Task: estimate the HSE06 result for ordered HgTe₀.₅Se₀.₅ in R3m, No. 160.
Answer: theoretical band gap 0.00 eV

Q: What does r2SCAN give for YbPt₃Ga₂ in P6/mmm, No. 191?
A: The states at the Fermi level per eV per atom of its element (Yb 5d) is 0.19, the states at the Fermi level per eV per atom of its element (Yb 4f) is 1.26, the states at the Fermi level per eV per atom of its element (Pt 5d) is 0.16, the states at the Fermi level per eV per atom of its element (Ga 4s) is 0.036 and the states at the Fermi level per eV per atom of its element (Ga 4p) is 0.27.

Q: What does r2SCAN give for Y₃PtSi₃ in C2/m, No. 12?
A: The nearest neighbours (Pt–Si) is 2.47 Å, the nearest neighbours (Si–Si) is 2.48 Å and the nearest neighbours (Y–Si) is 2.95 Å.

Q: What does r2SCAN give for TaV₅Mo₂ in I4/mmm, No. 139?
A: The resistivity times mean free path along worst axis is 6.10 ×10⁻¹⁶ Ω m² and the spin polarisation of current is -1 %.

Task: estimate the r2SCAN+rVV10 result for C₁₂H₂₅NO₅ in P1, No. 1.
Answer: distance to the next valence band 0.29 eV

Q: What does r2SCAN+rVV10 shifted to the HSE06 gap give for Ra₃Sb₂S₈ in P3̄m1, No. 164?
A: The refractive index at 589 nm (across c) is 2.37 and the refractive index at 589 nm (along c) is 2.40.

Q: What does r2SCAN give for Cu₅GaP in P4/mmm, No. 123?
A: The field gradient Vzz (Ga) is -4.52 ×10²¹ V/m², the field gradient's asymmetry (Ga) is 0.00, the quadrupole coupling size (Ga) is 18.7 MHz, the highest NQR line (Ga) is 9.34 MHz, the field gradient Vzz (P) is 6.03 ×10²¹ V/m² and the field gradient's asymmetry (P) is 0.00.

Q: What does r2SCAN give for Mg₈Ir₂Pt in Immm, No. 71?
A: The width of hyperbolic range is 0.00 eV and the mean interband ε2 from 800 to 2500 nm is 33.

Task: estimate the r2SCAN+U result for NpPu₄O₁₀ in I4/m, No. 87.
Answer: sizes of spin moments (with spin-orbit coupling, Np) 2.54 μB, sizes of spin moments (with spin-orbit coupling, Pu) 3.51 μB and net spin moment (with spin-orbit coupling) 18.28 μB per formula unit

Task: estimate the r2SCAN result for BaMg₂Ag₂Sn₂ in R3̄m, No. 166.
Answer: electrons per atom (filled shells, Ba 5p) 6.0, band centre from the Fermi level (filled shells, Ba 5p) -14.13 eV, electrons per atom (filled shells, Ag 4d) 9.8, band centre from the Fermi level (filled shells, Ag 4d) -5.29 eV, electrons per atom (filled shells, Sn 5s) 1.7 and band centre from the Fermi level (filled shells, Sn 5s) -7.45 eV

Q: What does r2SCAN give for LaZn₂Al₃ in C2/m, No. 12?
A: The nearest neighbours (Zn–Zn) is 2.39 Å, the nearest neighbours (Zn–Al) is 2.51 Å and the nearest neighbours (La–Zn) is 3.15 Å.

Task: estimate the r2SCAN result for Ta6Ni16Ge7 in Fm-3m.
Answer: mean Bader charge (Ta) 1.24 e, mean Bader charge (Ni) -0.42 e and mean Bader charge (Ge) -0.10 e